DFT results

alpha-aluminum(III) oxide in R-3c, nitrogen–hafnium defect pair (N<sub>O</sub>–Hf<sub>Al</sub>) / r2SCAN (remark: Hf_Al–N_O(+4) may not be converged) / E(4+/2+) - E<sub>VBM</sub>: -0.46 eV
CaMg4Si3 in P4/mmm, (100) surface, ending in Mg2Si2 over CaMg2Si / r2SCAN / E<sub>vac</sub> − E<sub>F</sub>: 3.94 eV